Calculated properties

A (110)-oriented surface of Al$_{4}$Ni$_{3}$Rh [#123] (10.2 Å film) was studied in BLYP (remark: doubtful: it includes the strain energy of another functional's geometry), where its surface energy γ equals 1.1 J/m2.
A (100)-oriented surface of AgPd$_{2}$Sc$_{2}$ [#127] (14.7 Å film) was studied in r2SCAN, where its surface energy γ equals 1.5 J/m2.
A (010)-oriented surface of Sr$_{3}$SSe$_{2}$ [#71] (6.1 Å film) was studied in r2SCAN, where its surface energy γ equals 0.4 J/m2.
Within PET-MAD-S 1.6 (machine-learned potential), a (100)-oriented surface of Nb$_{2}$Hf$_{2}$CN$_{2}$ [#44] (4.4 Å film) is found to have a surface energy γ of 1.9 J/m2.
A (010)-oriented surface of LuHOSe [#11] (3.9 Å film) was studied in r2SCAN, where its surface energy γ equals 0.5 J/m2.
A (001)-oriented surface of Cu$_{5}$Ni$_{6}$Ta [#10] (18.4 Å film) was studied in HSEsol (remark: doubtful: it includes the strain energy of another functional's geometry), where its surface energy γ equals 1.8 J/m2.
Within HSE06, a (101)-oriented surface of SnAg$_{4}$ [#87] (10.6 Å film) (remark: doubtful: it includes the strain energy of another functional's geometry) is found to have a surface energy γ of 0.8 J/m2.
A (101)-oriented surface of Nb$_{2}$TaSi$_{2}$ [#127] (12.3 Å film) was studied in PBEsol, where its surface energy γ equals 2.7 J/m2.
A (11$\bar{2}$0)-oriented surface of LiK$_{5}$Sb$_{2}$ [#166] (11.9 Å film) was studied in r2SCAN+D3(BJ)-ATM+SOC (remark: doubtful: it includes the strain energy of another functional's geometry), where its surface energy γ equals 0.3 J/m2.
Within PET-MAD-S 1.6 (machine-learned potential), a (100)-oriented surface of Sn$_{4}$In$_{2}$NiSc$_{2}$ [#65] (4.2 Å film) is found to have a surface energy γ of 0.9 J/m2.
Within r2SCAN, a (010)-oriented surface of Al$_{5}$GaNi$_{6}$ [#65] (6.1 Å film) is found to have a surface energy γ of 1.8 J/m2.
The (10-10) surface of FeCo4Pt [P6/mmm] (10.4 Å film) was studied in EAM (force field), where its surface energy γ equals 2.3 J/m2.
Within r2SCAN+SOC, a (11$\bar{2}$0)-oriented surface of Al$_{2}$YbSi$_{2}$ [#164] (16.5 Å film) (remark: doubtful: it includes the strain energy of another functional's geometry) is found to have a surface energy γ of 1.1 J/m2.
Within PBEsol, the (110) surface of LiMgPdSn [F-43m] (6.8 Å film) is found to have a surface energy γ of 1.0 J/m2.
Within MS1, a (110)-oriented surface of Y$_{2}$CaSe$_{4}$ [#74] (14.5 Å film) (remark: doubtful: it includes the strain energy of another functional's geometry) is found to have a surface energy γ of 0.4 J/m2.
A (100)-oriented surface of Ga$_{5}$Zn$_{2}$Ag$_{4}$ [#12] (9.5 Å film) was studied in HSE06 (remark: doubtful: it includes the strain energy of another functional's geometry), where its surface energy γ equals 0.6 J/m2.
A (101)-oriented surface of CoIr$_{2}$ [#139] (10.3 Å film) was studied in HSE06 (remark: doubtful: it includes the strain energy of another functional's geometry), where its surface energy γ equals 2.7 J/m2.
The (11-20) surface of WMo2AlN4 [P3m1] (4.4 Å film) was studied in rev-vdW-DF2 (remark: doubtful: it includes the strain energy of another functional's geometry), where its surface energy γ equals 1.7 J/m2.
Within PBEsol, a (001)-oriented surface of Ag$_{2}$K$_{2}$GeS$_{4}$ [#70] (5.2 Å film) is found to have a surface energy γ of 0.2 J/m2.
The (11-20) surface of KLi2AcBi2 [P-3m1] (7.3 Å film) was studied in r2SCAN+SOC (remark: doubtful: it includes the strain energy of another functional's geometry), where its surface energy γ equals 0.6 J/m2.
A (11$\bar{2}$0)-oriented surface of HgZrS$_{2}$ [#166] (5.4 Å film) was studied in HSE06, where its surface energy γ equals 0.6 J/m2.
Within HSE06, a (111)-oriented surface of Ga$_{6}$NiLa$_{2}$ [#225] (5.1 Å film) (remark: doubtful: it includes the strain energy of another functional's geometry) is found to have a surface energy γ of 1.1 J/m2.
Within PBEsol, the (110) surface of AuO [P21/c] (14.0 Å film) is found to have a surface energy γ of 1.0 J/m2.
The (110) surface of MgSc2Zn [Fm-3m] (9.7 Å film) was studied in PBEsol, where its surface energy γ equals 1.2 J/m2.
The (100) surface of Co6Pd [I4/mmm] (6.3 Å film) was studied in MEAM (force field), where its surface energy γ equals 2.2 J/m2.
Within HSE06, a (11$\bar{2}$0)-oriented surface of Pt$_{2}$MgSrSi$_{2}$ [#164] (8.5 Å film) (remark: doubtful: it includes the strain energy of another functional's geometry) is found to have a surface energy γ of 1.1 J/m2.
Within HSE06, a (100)-oriented surface of ZnLaCa [#107] (7.2 Å film) (remark: doubtful: it includes the strain energy of another functional's geometry) is found to have a surface energy γ of 0.8 J/m2.
The (11-20) surface of Hf4AuGaN2 [P-6m2] (8.0 Å film) was studied in r2SCAN+SOC (remark: doubtful: it includes the strain energy of another functional's geometry), where its surface energy γ equals 2.0 J/m2.
Within LDA+SOC, a (101)-oriented surface of AuZr [#123] (9.8 Å film) (remark: doubtful: it includes the strain energy of another functional's geometry) is found to have a surface energy γ of 1.7 J/m2.
Within r2SCAN, a (10$\bar{1}$0)-oriented surface of Cu$_{2}$Pd$_{3}$Mg [#164] (14.7 Å film) is found to have a surface energy γ of 1.7 J/m2.
Within PBEsol, the (110) surface of Ru4GeSi3 [P4/mmm] (4.1 Å film) is found to have a surface energy γ of 2.0 J/m2.
The (100) surface of BaSc2As2 [I4/mmm] (8.8 Å film) was studied in vdW-DF3-opt1 (remark: doubtful: it includes the strain energy of another functional's geometry), where its surface energy γ equals 1.1 J/m2.